Simulation summary

Compound  Symmetry  System  Theory  Result  experiment
Pd13Ag3  Amm2  neutral Pd vacancy (site 4 of 7), 32 atoms/cell  HSE  density of states within about 0.4 eV of the Fermi level 0.895 states/eV per atom  -
FeOs2RuAl8  Pm  -  GGA-PBEsol  density of states within about 0.4 eV of the Fermi level 0.362 states/eV per atom; spin polarisation near the Fermi level 14.78 %; largest spin moment on one atom 0.647 μB; energy of mixing from OsRuAl4 and FeOsAl4 in the Pmc21 structure -0.823 meV/atom  -
AlB2-type MnB2  -  -  vdW-DF2  density of states within about 0.4 eV of the Fermi level 0.306 states/eV per atom; largest spin moment on one atom 2.328 μB  ordered moment 2.6 μB (for Mn, 77 K)
IrCuIn4  Fmmm  -  mBEEF  density of states within about 0.4 eV of the Fermi level 0.501 states/eV per atom  -
Ni2InBi  P-6m2  Ge-on-Bi substitution (site 1 of 2), on 1 of 9 sublattice sites  r²SCAN+SOC  density of states within about 0.4 eV of the Fermi level 0.603 states/eV per atom  -
RuCu5  C2/m  neutral C interstitial defect, 30 atoms/cell  r²SCAN+D3(BJ)  density of states within about 0.4 eV of the Fermi level 0.434 states/eV per atom  -
La2RuIr3  P63/mmc  -  GGA-PBEsol  density of states within about 0.4 eV of the Fermi level 0.790 states/eV per atom  -
NbV2  P63/mmc  -  HSE  density of states within about 0.4 eV of the Fermi level 0.707 states/eV per atom; shear modulus (Hill average) 39.94 GPa; Young's modulus (Hill average) 112.7 GPa; elastic constant C11 301.4 GPa; elastic constant C12 165.1 GPa; elastic constant C13 164.4 GPa  -
PbO2  Pnma  Y-on-Pb substitution, on 1 of 8 sublattice sites  GGA-PBEsol  density of states within about 0.4 eV of the Fermi level 0.806 states/eV per atom  -
TaCo8  I4/mmm  neutral Co vacancy (next to 10 Co and 2 Ta), 27 atoms/cell  GGA-PBEsol  density of states within about 0.4 eV of the Fermi level 1.190 states/eV per atom; spin polarisation near the Fermi level -51.60 %; net spin moment of the cell 28.6 μB; largest spin moment on one atom 1.490 μB  -
Ti6C5O  C2/m  -  HISS  density of states within about 0.4 eV of the Fermi level 0.199 states/eV per atom  -
NpIrSn  P-62m  Ga-on-Sn substitution, x_Ga = 16.7%  r²SCAN  density of states within about 0.4 eV of the Fermi level 0.866 states/eV per atom; spin polarisation near the Fermi level 48.45 %; net spin moment of the cell 20.78 μB; largest spin moment on one atom 3.587 μB  -
AlB2-type YB2  -  Gd-on-Y substitution, on 1 of 18 sublattice sites  MS1  density of states within about 0.4 eV of the Fermi level 0.312 states/eV per atom; spin polarisation near the Fermi level -1.22 %; net spin moment of the cell 7.696 μB; largest spin moment on one atom 6.933 μB  -
NbMo3C2N2  P-6m2  neutral Mo vacancy (next to 6 C), 32-atom cell  mBEEF  density of states within about 0.4 eV of the Fermi level 0.344 states/eV per atom  -
IrB  Cmcm  Mn-on-Ir substitution, on 1 of 16 sublattice sites  r²SCAN  density of states within about 0.4 eV of the Fermi level 0.147 states/eV per atom  -
Zr3AlC2 MAX phase  P63/mmc  La-on-Zr substitution (6-fold site), on 1 of 24 sublattice sites  GGA-PBEsol  density of states within about 0.4 eV of the Fermi level 0.330 states/eV per atom  -
Hf2ZrNi4Si4  C2/m  neutral Ni on the Si site (9-fold site), 33 atoms/cell  r²SCAN+rVV10  density of states within about 0.4 eV of the Fermi level 0.463 states/eV per atom  -
VIr2Co  P4/mmm  -  HSE  density of states within about 0.4 eV of the Fermi level 0.372 states/eV per atom  -
Ta2RhC  R-3m  V substituting for Ta, 1 in 14  r²SCAN  density of states within about 0.4 eV of the Fermi level 0.529 states/eV per atom  -
NbWCrMn  F-43m  neutral Mn vacancy, 32 atoms/cell  r²SCAN  density of states within about 0.4 eV of the Fermi level 0.465 states/eV per atom  -
BaGa  P63/mmc  -  optB88-vdW  density of states within about 0.4 eV of the Fermi level 0.931 states/eV per atom  -
ZrRh2Cu  P4/mmm  -  r²SCAN+D3(BJ)  density of states within about 0.4 eV of the Fermi level 0.769 states/eV per atom  -
Cu3In  Immm  -  vdW-DF3-opt2  density of states within about 0.4 eV of the Fermi level 0.267 states/eV per atom  -
Zr3Nb2Ge3  P63/mcm  neutral Zr on the Nb site, 32 atoms/cell  GGA-PBEsol  density of states within about 0.4 eV of the Fermi level 0.590 states/eV per atom  -